Simulation summary

## ordered ZrSi₁.₅Ge₁.₅C (R3m)
PET-MAD-S 1.6 (machine-learned potential) results
formation energy per atom: 0.17 eV per atom

## ZnIn₃AsSe₄ (P1), P1 atomic arrangement with 39% mixed pairs
PBEsol+D3(BJ) results
remark: doubtful: it includes the strain energy of another functional's geometry
formation energy per atom: -0.39 eV per atom